DFT results

formula; symmetry; system; functional; remark; conduction band minimum below the vacuum level [eV]; experimental value
Na4MgTe2Cl2 (100); I4/mmm; 8.8 Å film; PBE; -; 3.09; -
hafnium orthosilicate (HfSiO4); F-43m; (110) facet, 11.7 Å film; HSE06@PBE; -; 4.25; -
Bi2Sb2TeSe5; -; two-dimensional crystal; PBE; -; 5.04; -
rock-salt magnesium telluride (110); -; 16.7 Å film; r2SCAN; -; 4.04; -
In2GaAlN4 (11-20); R3m; 6.7 Å film; SCAN; -; 4.43; -
indium(III) arsenide (InAs); -; thin (110)-oriented layer, about 13 Å thick; HSE06; -; 4.02; -
Cd4HgTe5 (11-20); R3m; 6.9 Å film; PW91; -; 3.52; -
orthorhombic tridymite (SiO2); C2221; (110) surface, 13.2 Å film; HSEsol; -; 4.55; SiO2 (amorphous): electron affinity = 0.9 eV (300 K, approximate)
Al2PAs (11-20); R3m; 4.0 Å film; PBE+D3; -; 3.53; -
Zr2Se3S; Cm; two-dimensional crystal, 1 layer; HSE06; doubtful; 5.07; -
Sn2SSe3; P-3m1; sheet, 2 layers; RPBE+D3; -; 5.17; -
MgHfN2; I-42d; (110) surface, 8.6 Å film; HSE06@PBE; -; 2.34; -
β-silicon nitride (0001); -; 5.9 Å film; HSE06@PBE; -; 3.41; Si3N4 (amorphous): electron affinity = 2 eV
Sn2SSe; Amm2; two-dimensional crystal, 1 layer; HSE06@PBE; doubtful; 3.01; -
Li2PdH4 (101); I4/mmm; 7.4 Å film; PBEsol; -; 3.72; -
AlInGa4P4As2 (010); Cm; 11.9 Å film; HSE06@PBE; -; 4.13; -
LiBSe2 (11-20); P3m1; 3.5 Å film; LDA; -; 3.61; -
Mg2AsI (11-20); P3m1; 6.2 Å film; PBEsol; -; 4.08; -
Hg2Zn3S4Se (010); Imm2; 4.0 Å film; HSE06; -; 3.34; -
Ga2TeS; -; two-dimensional crystal; PBE; doubtful; 4.14; -
perovskite magnesium metagermanate (001); Pnma; 5.0 Å film; HSE06@PBE; -; 3.56; -
W5S6Se4; Cm; two-dimensional crystal, 2 layers; r2SCAN; doubtful; 3.83; -
vacancy-ordered double perovskite Rb2TiCl6; Fm-3m; (111) surface, 17.7 Å film; LDA; -; 4.78; -
Ge5C (100); I-4m2; 3.7 Å film, hydrogen-capped; PBEsol; -; 3.71; -
CuAlTe2; I-42d; (110) surface, 8.6 Å film; PBEsol+D3; -; 4.07; -
GeSi3; Cmcm; (110) surface, 12.7 Å film, hydrogen-capped; HSE06@PBE; -; 3.46; -
MgZnO2 (11-20); R-3m; 4.5 Å film; PBEsol; -; 4.02; -
Mg2PCl (11-20); P-6m2; 6.7 Å film; PBEsol; -; 3.34; -
rubidium auride (RbAu); Pm-3m; (110) facet, 11.9 Å film; RPBE; -; 2.43; -
stannic oxide (SnO2); -; thin (100)-oriented layer, about 12 Å thick; HSE06; -; 6.29; -
wurtzite GaSb; P63mc; (10-10) surface, 3.8 Å film; PBE; -; 3.80; GaSb (F-43m): electron affinity = 4.06 eV (approximate value)
chalcopyrite copper indium sulfide (110); -; 5.9 Å film; WC; -; 4.27; CuInS2 (chalcopyrite, I-42d): electron affinity = 4.04 eV